DFT results

According to r²SCAN, a neutral O vacancy (site 1 of 4) in Ga2Ti2O7 (P2_1/c) (44-atom cell, from the pure elements) (remark: doubtful: it includes the strain energy of another functional's geometry) has an energy of formation of 5.65 eV. According to HSE, an Al atom occupying a Si lattice site (next to 1 Fe, 7 Hf and 1 Si) in Hf2FeSi2 (C2/m) (1 in 12) (remark: doubtful: it includes the strain energy of another functional's geometry) has a ΔE_sub of 1.14 eV. At the HSE level, a (010)-oriented BaCuBiTe3 surface (P2_1/m) (13.2 Å film) shows a VBM depth below vacuum of 4.84 eV. At the rev-vdW-DF2 level, a (010)-oriented Sc2TiRu3Si3 surface (Amm2) (17.4 Å film) shows a workfunction of 4.04 eV. According to r2SCAN+rVV10, neutral interstitial H in RuAgBi2O6 (R3) (30-atom cell) has a net magnetic moment of the simulation cell (spin only) of 8 μ_B and a largest atomic spin magnetic moment of 1.577 μ_B. According to HISS, Nb3Au (P4/mmm) has an electronic DOS in a window of about ±0.2 eV centered on the Fermi energy of 0.688 states/eV per atom and a mean magnitude of the group velocity on the Fermi surface of 4.934 10⁵ m/s. Experiment gives bulk Ga (phase not stated) a band gap of 0 eV (a metal, no gap). According to HSE, a (010)-oriented Ga surface (Cmcm) (4.0 Å film) has a computed band gap Eg of 0.00 eV. According to TASK, a (100) thin film of Sr2In2O5 (about 14 Å thick (on the ordered crystal's own axes), with Pb for the outermost Sr) has a VBM depth below vacuum of 4.74 eV.